Computed values

PBEsol gives ordered Ga<sub>0.5</sub>Al<sub>0.5</sub>As<sub>0.5</sub>Sb<sub>0.5</sub> (P3m1, No. 156) (pressure: 2 GPa) an a-axis lattice constant of 4.119 Å, a c-axis lattice parameter of 27.18 Å, a ρ of 4.881 g/cm³, a mean NN distance of 2.499 Å, a distance from arsenic to the closest atom in its first coordination shell of 2.438 Å and a longest As bond length in the first coordination shell of 2.493 Å.
PBE gives Hf1 Nb1 O8 V2 (C2/m, No. 12) ((100)-plane biaxial strain: +2.4%) an a-axis lattice constant of 9.099 Å, a b-axis lattice constant of 6.300 Å, a c-axis lattice parameter of 4.807 Å, a ρ of 6.041 g/cm³, a mean NN distance of 2.009 Å and a distance from niobium to the closest atom in its first coordination shell of 2.004 Å.
r2SCAN+D3(BJ) gives Nb1 Se2 Te2 Y1 (P-6m2, No. 187) (pressure: 2 GPa) an a-axis lattice constant of 3.855 Å, a c-axis lattice parameter of 12.18 Å, a ρ of 6.303 g/cm³, a mean NN distance of 2.801 Å, a distance from tellurium to the closest atom in its first coordination shell of 2.817 Å and a longest Te bond length in the first coordination shell of 2.817 Å.
PBE gives ordered Mg<sub>0.25</sub>Zn<sub>0.75</sub>O (Cm, No. 8) ((001)-plane biaxial strain: +1.5%) an a-axis lattice constant of 12.14 Å, a b-axis lattice constant of 3.342 Å, a c-axis lattice parameter of 5.628 Å, a ρ of 4.738 g/cm³, a mean NN distance of 2.002 Å and a distance from oxygen to the closest atom in its first coordination shell of 1.993 Å.
LDA gives Co2 O4 Pd1 Pt1 (C2/m, No. 12) ((010)-plane biaxial strain: -1%) an a-axis lattice constant of 11.69 Å, a b-axis lattice constant of 2.809 Å, a c-axis lattice parameter of 4.766 Å, a ρ of 10.35 g/cm³, a mean NN distance of 1.878 Å and a distance from cobalt to the closest atom in its first coordination shell of 1.850 Å.
PBEsol gives ordered InP<sub>0.5</sub>As<sub>0.5</sub> (P3m1, No. 156) (-1.5% uniaxial deformation along [0001]) an a-axis lattice constant of 4.236 Å, a c-axis lattice parameter of 6.833 Å, a ρ of 5.247 g/cm³, a mean NN distance of 2.562 Å, a distance from indium to the closest atom in its first coordination shell of 2.539 Å and a longest In bond length in the first coordination shell of 2.621 Å.
r2SCAN gives ordered Mg<sub>0.4</sub>Zn<sub>0.6</sub>O (Imm2, No. 44) ((001)-plane biaxial strain: -0.5%) an a-axis lattice constant of 3.212 Å, a b-axis lattice constant of 16.01 Å, a c-axis lattice parameter of 4.592 Å, a ρ of 4.568 g/cm³, a mean NN distance of 1.966 Å and a distance from magnesium to the closest atom in its first coordination shell of 1.959 Å.
PBE+U predicts that Na2PtCrF7 (Cc) has an a-axis lattice constant of 13.03 Å, a b-axis lattice constant of 7.817 Å, a c-axis lattice parameter of 7.442 Å and an interaxial angle β in the conventional cell of 124.8 deg.
PBE+D3(BJ) gives Hf1 S1 Se1 (P3m1, No. 156) (P3m1-ordered, unlike-pair fraction 50%) an a-axis lattice constant of 3.657 Å, a c-axis lattice parameter of 23.70 Å, a ρ of 7.007 g/cm³ and a mean NN distance of 2.579 Å.
LDA predicts that Mo1 N2 Ti1 (P6<sub>3</sub>/mmc, No. 194) ((0001)-plane biaxial strain: -1%) has an a-axis lattice constant of 2.789 Å, a c-axis lattice parameter of 11.04 Å, a ρ of 7.670 g/cm³, a mean NN distance of 2.115 Å, a distance from titanium to the closest atom in its first coordination shell of 2.132 Å and a longest Ti bond length in the first coordination shell of 2.132 Å.
PBE gives ordered CoGe<sub>0.5</sub>Si<sub>0.5</sub> (P2<sub>1</sub>, No. 4) an a-axis lattice constant of 4.535 Å, a b-axis lattice constant of 4.537 Å, a c-axis lattice parameter of 4.550 Å, a ρ of 7.752 g/cm³, a mean NN distance of 2.345 Å and an interaxial angle β in the conventional cell of 90.61 deg.
PBE+U predicts that EuSc2O4 (Pnma) has an a-axis lattice constant of 9.762 Å, a b-axis lattice constant of 3.213 Å and a c-axis lattice parameter of 11.38 Å.
PBE+D3(BJ) predicts that B2 N1 P1 (Pmm2, No. 25) has an a-axis lattice constant of 2.826 Å, a b-axis lattice constant of 6.702 Å, a c-axis lattice parameter of 5.035 Å, a ρ of 2.320 g/cm³ and a mean NN distance of 1.557 Å.
PBE predicts that ordered Sn<sub>0.125</sub>Si<sub>0.375</sub>Ge<sub>0.5</sub> (P3m1, No. 156) ((0001)-plane biaxial strain: +3.6%) has an a-axis lattice constant of 4.203 Å, a c-axis lattice parameter of 26.58 Å, a ρ of 4.032 g/cm³, a mean NN distance of 2.494 Å, a distance from tin to the closest atom in its first coordination shell of 2.629 Å and a longest Sn bond length in the first coordination shell of 2.692 Å.
PBE predicts that ordered Mg<sub>0.5</sub>Zn<sub>0.5</sub>SiN<sub>2</sub> (P2<sub>1</sub>, No. 4) (-1.5% uniaxial deformation along [001]) has an a-axis lattice constant of 5.317 Å, a b-axis lattice constant of 5.075 Å, a c-axis lattice parameter of 6.301 Å, a ρ of 3.943 g/cm³, a mean NN distance of 1.827 Å and a distance from silicon to the closest atom in its first coordination shell of 1.738 Å.
PBEsol predicts that Zn5S4Te (I-4m2) (+1.5% biaxial strain in the (001) plane) has an a-axis lattice constant of 3.963 Å, a c-axis lattice parameter of 26.81 Å, a ρ of 4.597 g/cm³, a mean NN distance of 2.373 Å, a distance from tellurium to the closest atom in its first coordination shell of 2.573 Å and a longest Te bond length in the first coordination shell of 2.573 Å.
rev-vdW-DF2 gives Hf1 S4 V1 (P-3m1, No. 164) ((0001)-plane biaxial strain: -2.4%) an a-axis lattice constant of 3.368 Å, a c-axis lattice parameter of 11.50 Å, a ρ of 5.258 g/cm³, a mean NN distance of 2.441 Å, a distance from sulfur to the closest atom in its first coordination shell of 2.387 Å and a longest S bond length in the first coordination shell of 2.495 Å.
PBEsol gives Hf1 Nb2 O9 Pb3 (Cmmm, No. 65) ((001)-plane biaxial strain: -1%) an a-axis lattice constant of 5.709 Å, a b-axis lattice constant of 16.99 Å, a c-axis lattice parameter of 4.085 Å, a ρ of 9.469 g/cm³, a mean NN distance of 2.170 Å and a distance from lead to the closest atom in its first coordination shell of 2.789 Å.
PBE predicts that GaAlN2 (P3m1) (+3.6% biaxial strain in the (0001) plane) has an a-axis lattice constant of 3.280 Å, a c-axis lattice parameter of 15.31 Å, a ρ of 4.355 g/cm³, a mean NN distance of 1.942 Å, a distance from gallium to the closest atom in its first coordination shell of 1.972 Å and a longest Ga bond length in the first coordination shell of 2.002 Å.
PBE predicts that Ni2 Pr4 Sb1 Tb1 (I4/mcm, No. 140) has an a-axis lattice constant of 8.014 Å and a c-axis lattice parameter of 13.40 Å.
PBEsol gives Cu2CdSnO4 (C2/m) (-3.6% biaxial strain in the (100) plane) an a-axis lattice constant of 11.96 Å, a b-axis lattice constant of 3.141 Å, a c-axis lattice parameter of 5.699 Å, a ρ of 6.625 g/cm³, a mean NN distance of 1.910 Å and a distance from tin to the closest atom in its first coordination shell of 2.035 Å.
PBE predicts that a 2D sheet of ordered Sb<sub>2</sub>S<sub>1.5</sub>Te<sub>1.5</sub> has an a-axis lattice constant of 4.104 Å, a b-axis lattice constant of 7.193 Å, a mean NN distance of 2.730 Å, a distance between the outermost atomic planes of 7.430 Å, a distance from antimony to the closest atom in its first coordination shell of 2.520 Å and a longest Sb bond length in the first coordination shell of 3.214 Å.
PBE+D3(BJ) gives S1 Se3 Ta1 W1 (P3m1, No. 156) (-1% uniaxial deformation along [11-20]) an a-axis lattice constant of 3.320 Å, a c-axis lattice parameter of 12.53 Å, a ρ of 8.856 g/cm³, a mean NN distance of 2.515 Å, a distance from tungsten to the closest atom in its first coordination shell of 2.536 Å and a longest W bond length in the first coordination shell of 2.544 Å.
PBEsol predicts that La1 Ni3 (R-3m, No. 166) (+2% uniaxial deformation along [1-100]) has an a-axis lattice constant of 5.029 Å, a c-axis lattice parameter of 24.53 Å, a ρ of 8.893 g/cm³, a mean NN distance of 2.549 Å, a distance from nickel to the closest atom in its first coordination shell of 2.427 Å and a longest Ni bond length in the first coordination shell of 2.568 Å. Measurements on unstrained La1 Ni3 (hexagonal, R-3m) find a = 5.083, c = 25.09 Å.